HSE run on ordered Mg0.4Cd0.6Se0.3S0.1Te0.6 (C2, no. 5) finished: mixing enthalpy with respect to I-4m2 Mg2Cd3Se2Te3 and I-4m2 Mg2Cd3S2Te3 = 0.482 meV atom⁻¹